Simulation summary

The (10-10) face of InZr3N2 in P6_3/mmc was studied in RPBE, where its E_ad of N using RPBE equals -1.23 eV. Within r2SCAN+U, Cs2V5O13 in I4mm is found to have an incompressibility of 19 GPa. Within r²SCAN, the (100) face of CoRu in Pmma is found to have an electron work function of 4.86 eV. Within HSE, Ag2ZnSnS4 in I-42m is found to have a HSE06 Raman shift of the most intense line above 50 cm⁻¹ of 333 cm⁻¹, an absolute Raman efficiency of the dominant line above 50 cm⁻¹ at the HSE06 level of 3277.4 10⁻⁹ per cm and steradian, a total Raman scattering efficiency above 50 cm⁻¹ (HSE06, LO modes excluded) of 6119.4 10⁻⁹ per cm and steradian, a fraction of the total integrated Raman intensity in the strongest peak (HSE06) of 54 % and a HSE06 maximum zone-center phonon frequency without the non-analytical term correction of 345 cm⁻¹. Within r²SCAN, HgAs2O6 in P-31m is found to have a decomposition energy per O2 released of 2.39 eV per molecule and a mass loss as O2 in the first decomposition step of 5.4 %. cubic KTaO3 was studied in r²SCAN, where its high-frequency dielectric constant equals 4.91, its lowest zone-center optical phonon frequency equals -20 cm⁻¹ and its maximum phonon frequency ω_max at Γ (with NAC) equals 798 cm⁻¹. Experimentally, KTaO3 (Pm-3m) has an electronic permittivity of 4.592. ordered Sn0.5Ge0.5O2 in P-42_1m was studied in HSE, where its calculated minimum direct band gap equals 3.07 eV. The (0001) face of Li2CuGa3 in P3m1 (slab: large) was studied in r²SCAN, where its NH3 adsorption energy using the regularized-restored SCAN (r²SCAN) functional equals -0.66 eV.